DFT results

magnesium aluminum oxide (MgAl₄O₇) (C2/c) | DFT-r2SCAN | net moment: 0.0 μB/atom
Ag₄HgGe₂S₇ (Cc) | DFT-r2SCAN | net moment: 0.0 μB/atom
hafnium tantalum carbide (Hf₅TaC₆) (C2/m) | DFT-r2SCAN | net moment: 0.0 μB/atom
InSbS₄ (I4̄) | DFT-r2SCAN | net moment: 0.0 μB/atom